First-principles data

Within r2SCAN with HSE06 band edges, the point defect Ba(Mg) in BaMg5As4 [P-3m1] (1b site (0, 0, 0.5), under growth conditions most favorable to the defect) is found to have a ΔE_f(q = 0) with the Fermi energy at the VBM of 0.94 eV.

Within r2SCAN+rVV10, the (0001) surface of K3As [P63/mmc] (ending in K over KAs) is found to have an average surface stress (f_xx + f_yy)/2 (positive in tension) of 0.6 N/m.